DFT results

According to r2SCAN+rVV10, SiHCl3/C54-TiSi2(001), clean surface (coverage 0.64 × 10¹⁴ cm⁻², molecular state) (remark: the thin slab distorts; the surface is metastable, as it has a lower form; at best metastable, as a reacted form is lower in r2SCAN+rVV10) has a shortest Cl(adsorbate)-Ti(surface) bond length of 2.75 angstrom, a largest Si-Cl bond length change upon adsorption of 0.042 angstrom and a largest Si-H bond length change upon adsorption of -0.003 angstrom.